Simulation summary

We ran r2SCAN meta-GGA on Ba3Sc2F12 [P4/mbm, #127] and found that its density is 4.83 g/cm³, its energy above competing phases is -47 meV/atom and its cohesive energy is 5.73 eV/atom.